Crystal & Symmetry & Theory & Incompressibility [GPa] \\
\hline
Co4Al3Ge & Pmmm & PET-OMat-S (machine-learned potential) & 170 \\
Zr2TiAg3 & P4/mmm & PBEsol & 116 \\
Sr$_{2}$PtH$_{4}$ & #139 & PBEsol & 48 \\
Zr$_{6}$OsNi & #139 & MACE-MPA-0 (machine-learned potential) & 123 \\